{"compound": "CuMoO₄", "space_group": "P1̄, triclinic", "method": "DFT (r2SCAN)", "V/N [Å³ per atom]": 12.8}
{"compound": "KZnSnTe₃", "space_group": "P2₁/m, monoclinic", "method": "r2SCAN+rVV10", "DOS at the Fermi level [per eV per atom]": 0.30}
{"compound": "K₃Gd₃P₄S₁₆", "space_group": "C2/c, monoclinic", "method": "hybrid DFT (HSE06)", "calculated minimum direct band gap [eV]": 3.44}
{"compound": "Sr₄PdIr₂O₉", "space_group": "P1, triclinic", "method": "DFT (r2SCAN)", "hole eff. mass (12° from c) [m_e]": 7.2, "valence-band hole effective mass at an angle of 11° to the reciprocal axis a* [m_e]": 15, "hole effective mass at 6° from the normal to the ac plane [m_e]": 25}